First-principles data

KNbO3 [P4mm] (kelvin: 425) was studied in dynamics in feram, where its Curie temperature in feram equals 648 K and its polarisation at 425 K in feram equals 49.2 μC/cm².